DFT results

## GdFeO3 (Pnma)
r2SCAN+U shifted to the HSE06 gap results
RI at 589 nm (along a): 2.33
refractive index along the b axis at 589 nm: 2.28
refractive index n_c at 589 nm: 2.31

## tetragonal AgAlGeO4 (I-4)
r2SCAN shifted to the HSE06 gap results
ordinary index n_o at 589 nm (E ⊥ c): 1.73
refractive index n_c at 589 nm: 1.72

## triclinic C10H14Cl6N4Sn (P-1)
r2SCAN+rVV10 shifted to the HSE06 gap results
index of refraction at 589 nm along a principal axis tilted 29° from a: 1.66
real part of the refractive index at 589 nm with the electric field 61° off the b axis: 1.84
n (λ = 589 nm, E at 30° to c): 2.00

## NdBO3 (P-1)
r2SCAN shifted to the HSE06 gap results
index of refraction at 589 nm along a principal axis tilted 63° from a: 1.77
real part of the refractive index at 589 nm with the electric field 32° off the b axis: 1.85
index of refraction at 589 nm along a principal axis tilted 29° from a: 1.88